First-principles data

DFT-PBE predicts that the (100) surface of UN [Fm-3m] has a work function φ of 2.49 eV. As measured, UN (Fm-3m) has a work function of 3.1 eV (thermionic emission).
r²SCAN+rVV10 gives the Cu4CsSb2(0001) surface [P63/mmc, hexagonal] a work function φ of 1.57 eV.
DFT-r2SCAN predicts that the (01-11) surface of LaAl2Si2 [P-3m1] has a work function φ of 3.37 eV.
DFT-PBE predicts that the (210) surface of BaSi2 [P4332] has a work function φ of 3.23 eV.
r²SCAN+rVV10 gives the (0001) surface of Hf2N2Po [P-3m1] a work function φ of 4.47 eV.
DFT-r2SCAN predicts that the IrLuSi(2 0 1) surface [Pnma, orthorhombic] has a work function φ of 3.78 eV.
DFT-PBE gives the Re2Y(1 1 0) surface [Fd-3m, cubic] a work function φ of 3.78 eV.
r²SCAN+rVV10 predicts that the Tl2Pt(1 1 1) surface [Fm-3m, cubic] has a work function φ of 3.94 eV.
DFT-r2SCAN predicts that the PbZr2(0 0 1) surface [I4/mmm, tetragonal] has a work function φ of 3.62 eV.
DFT-r2SCAN predicts that the NaCl-type thorium monoantimonide(1 0 0) surface has a work function φ of 3.42 eV.
DFT-r2SCAN gives the (100) surface of LaS [Pm-3m] a work function φ of 2.95 eV. Experimentally, LaS (phase not stated) has a work function of 4.15 eV (1700 K, thermionic emission).
DFT-PBE predicts that the (011) surface of RePt [Pmma] has a work function φ of 5.20 eV.